DFT results

rhombohedral GeSb2Se4 in R3m, no. 160 by rev-vdW-DF2 -> a 4.022 Å, lattice parameter c 38.93 Å
hexagonal La2O3, biaxially strained by -1% in the (0001) plane by GGA-PBEsol -> a 3.866 Å, lattice parameter c 6.131 Å; vs experiment: unstrained La2O3 (hexagonal, P-3m1): a = 3.937, c = 6.13 Å